r²SCAN run on Li2O3Tc (C2/c, No. 15) finished: largest atom-resolved magnetic moment = 1.57 μB, μ_0M_s = 0.00 T
r²SCAN+rVV10 run on Mg3Mn2P4Zn (P3m1, No. 156) finished: largest atom-resolved magnetic moment = 3.80 μB, μ_0M_s = 0.00 T, magnetic energy difference ΔE = E_other − E_FM (lowest-energy other order) = -411.1 meV per magnetic atom
GGA-PBE run on BaVS3 (Cmc21) finished: largest atom-resolved magnetic moment = 0.60 μB, μ_0M_s = 0.07 T, absolute value of the spin polarization at E_F = 75 %, magnetic energy difference ΔE = E_other − E_FM (lowest-energy other order) = 7 meV per magnetic atom
r²SCAN+rVV10 run on CrCsS2 (Immm, No. 71) finished: largest atom-resolved magnetic moment = 2.40 μB, μ_0M_s = 0.00 T, magnetic energy difference ΔE = E_other − E_FM (lowest-energy other order) = -111 meV per magnetic atom
r²SCAN+rVV10 run on CoI4K2 (P21/m, No. 11) finished: largest atom-resolved magnetic moment = 2.45 μB, μ_0M_s = 0.00 T, magnetic energy difference ΔE = E_other − E_FM (lowest-energy other order) = -5 meV per magnetic atom
r²SCAN run on ordered Ni3Ga0.5Al0.5 (P4/mmm, No. 123) finished: largest atom-resolved magnetic moment = 0.37 μB, μ_0M_s = 0.24 T, absolute value of the spin polarization at E_F = 59 %, magnetic energy difference ΔE = E_other − E_FM (lowest-energy other order) = 28 meV per magnetic atom
GGA-PBE run on GdOs2Si2 (I4/mmm, No. 139) finished: largest atom-resolved magnetic moment = 6.98 μB, μ_0M_s = 0.97 T, absolute value of the spin polarization at E_F = 13 %, magnetic energy difference ΔE = E_other − E_FM (lowest-energy other order) = 0.0 meV per magnetic atom
r²SCAN+rVV10 run on F3Mn2NiO9P3 (P63mc, No. 186) finished: largest atom-resolved magnetic moment = 4.26 μB, μ_0M_s = 0.00 T, magnetic energy difference ΔE = E_other − E_FM (lowest-energy other order) = -14 meV per magnetic atom
r²SCAN run on IrKLa2O6 (P21/c, No. 14) finished: largest atom-resolved magnetic moment = 0.84 μB, μ_0M_s = 0.00 T, magnetic energy difference ΔE = E_other − E_FM (lowest-energy other order) = -3 meV per magnetic atom
r²SCAN run on Ni3Sb4V (P63/mmc, No. 194) finished: largest atom-resolved magnetic moment = 1.87 μB, μ_0M_s = 0.00 T, absolute value of the spin polarization at E_F = 0.0 %, magnetic energy difference ΔE = E_other − E_FM (lowest-energy other order) = -158 meV per magnetic atom
r²SCAN+U run on Li6Mn3Sn5O16 (P2/m) (remark: the magnetic order is undecided) finished: largest atom-resolved magnetic moment = 4.23 μB, μ_0M_s = 0.17 T, magnetic energy difference ΔE = E_other − E_FM (lowest-energy other order) = -6 meV per magnetic atom
r²SCAN run on Ag2CoO2 (P-3m1, No. 164) finished: largest atom-resolved magnetic moment = 0.12 μB, μ_0M_s = 0.03 T, absolute value of the spin polarization at E_F = 65 %, magnetic energy difference ΔE = E_other − E_FM (lowest-energy other order) = 4 meV per magnetic atom
r²SCAN+U run on Co2Cs2O5 (Cmcm, No. 63) finished: largest atom-resolved magnetic moment = 2.80 μB, μ_0M_s = 0.00 T, magnetic energy difference ΔE = E_other − E_FM (lowest-energy other order) = -373 meV per magnetic atom
r²SCAN run on CaF7Rh (P21, No. 4) finished: largest atom-resolved magnetic moment = 0.94 μB, μ_0M_s = 0.00 T, magnetic energy difference ΔE = E_other − E_FM (lowest-energy other order) = -3 meV per magnetic atom
r²SCAN run on Be12C7Mn2 (R-3, No. 148) finished: largest atom-resolved magnetic moment = 3.07 μB, μ_0M_s = 0.00 T, magnetic energy difference ΔE = E_other − E_FM (lowest-energy other order) = -371 meV per magnetic atom
r²SCAN run on AlO6OsSr2 (Fm-3m, No. 225) finished: largest atom-resolved magnetic moment = 1.30 μB, μ_0M_s = 0.00 T, magnetic energy difference ΔE = E_other − E_FM (lowest-energy other order) = -94 meV per magnetic atom